Calculated properties

According to GGA-PBEsol, NbVO5 [P4/nmm] (+2% uniaxial strain along [001], other dimensions held) has a hole mass (harmonic mean over directions) of 2.135 m_e.
At the r²SCAN level, LiBa2O6I [Fm-3m] (remark: doubtful) shows a hole mass (harmonic mean over directions) of 1.556 m_e.